Simulation summary

Compound  Space group  System  Method  Remark  Surface formation energy [J/m^2]
Li3NaSe3TeTi(0 0 1) surface  P2_12_12_1, orthorhombic  -  r2SCAN+rVV10  -  0.4
BaCu2O2 (barium copper oxide)  I4_1/amd, tetragonal  (1 0 0) slab  DFT (r2SCAN)  may be polar  0.9